Calculated properties

TaNbN2 [P3m1] by SevenNet-0 (machine-learned potential) => elastic constant C44 27.41 GPa, Poisson's ratio (Hill average) 0.393, longitudinal speed of sound in a polycrystal 5.397 km/s, transverse speed of sound in a polycrystal 2.266 km/s, elastic Debye temperature 321.7 K
antifluorite Li2S [Fm-3m] by PBE+D4 => elastic constant C44 36.05 GPa, Poisson's ratio (Hill average) 0.182, longitudinal speed of sound in a polycrystal 7.296 km/s, transverse speed of sound in a polycrystal 4.549 km/s, elastic Debye temperature 606.0 K
SnPbSi6 [R3m] by PET-OMat-S (machine-learned potential) => elastic constant C44 32.43 GPa, Poisson's ratio (Hill average) 0.262, longitudinal speed of sound in a polycrystal 5.185 km/s, transverse speed of sound in a polycrystal 2.943 km/s, elastic Debye temperature 336.4 K
Sr2SeSO2 [R3m] by SevenNet-l3i5 (machine-learned potential) => elastic constant C44 16.91 GPa